Computed values

Within r²SCAN, Au$_3$Mg$_2$Sr in Cmcm is found to have a volume per atom of 22.8 Å3/atom. Within r²SCAN, Zn$_2$Pt$_2$ScSr in P$\bar{3}$m1 is found to have a shear modulus G of 22.0 GPa, an E-modulus of 60.5 GPa, a Poisson's ratio (μ) of 0.37, a mass per unit volume of 8.81 g/cm³, a hydrostatic bulk modulus of 74.4 GPa and a universal anisotropy index A^U of 0.73.